Simulation summary

antipolar o-Hf0.5Zr0.5O2 (Pbca) with 6.25% of cation sites occupied by Ca and 12.5% by Nb, stress-free, one quasi-random Hf13Zr13Nb4Ca2O64 cell; r2SCAN+rVV10; average Bader charge per Nb atom: 2.87 e; average Bader charge per Hf atom: 2.73 e; average Bader charge per Zr atom: 2.69 e; average Bader charge per Ca atom: 1.58 e; average Bader charge per O atom: -1.33 e